Calculated properties

* V2Mn3Co (P4/mmm): r2SCAN meta-GGA maximum magnetic moment on an individual atom 2.95 μB, μ_0M_s 0.79 T, magnitude of the spin polarisation P at the Fermi energy 24 %
* Fe2Au (I4/mmm): r2SCAN meta-GGA (remark: the magnetic order is undecided) maximum magnetic moment on an individual atom 3.14 μB, μ_0M_s 0.00 T, magnitude of the spin polarisation P at the Fermi energy 0.00 %, FM stabilisation energy against the most favourable competing order -2 meV per magnetic atom
* V17S32 (P-1): r2SCAN meta-GGA maximum magnetic moment on an individual atom 1.71 μB, μ_0M_s 0.27 T, FM stabilisation energy against the most favourable competing order 7 meV per magnetic atom
* BaFeSb2 (I4/mmm): r2SCAN meta-GGA maximum magnetic moment on an individual atom 3.08 μB, μ_0M_s 0.00 T, magnitude of the spin polarisation P at the Fermi energy 0.00 %, FM stabilisation energy against the most favourable competing order -296.6 meV per magnetic atom